a Si dangling bond back-bonded to three C atoms near the SiO₂/4H-SiC(11-20) interface (0.8 Å into the 4H-SiC from interface 2, total charge +1, reaction: Si-H → bare Si + H in a nearby bond) was studied in DFT-r2SCAN (remark: one path at one site in one model; the same calculation in HSE06 missed its lab check), where its activation energy of the reverse reaction equals 0.33 eV. Within rev-vdW-DF2//PBE0-D3(BJ), the gas-phase reaction SiH(CH3)3 → SiH(CH3)2 + CH3 (remark: not checked against measurements) is found to have a molar reaction enthalpy at 298 K of 366.3 kJ mol⁻¹. polar orthorhombic HfO₂ (space group 29) with a cation-site Si fraction of 6.25% (zero stress, single Hf₃₀Si₂O₆₄ SQS cell, homogeneous polarization switching with polar and spacer layers interchanged) was studied in r2SCAN+rVV10 (remark: not checked against measurements), where its transition-state energy for polarization switching, relative to the initial polar state equals 38.2 meV per formula unit, its energy offset of the reversed-polarization state from the starting state, without dopant migration equals -0.5 meV per formula unit and its spontaneous polarization Ps (half the switched charge along c) equals 41.3 μC/cm². Within optB86b-vdW on r2SCAN geometries, Co on Ta's site in TaC [Fm-3m] (remark: not checked against measurements) is found to have a solution energy of Co relative to bulk Co and bulk Ta of 3.48 eV.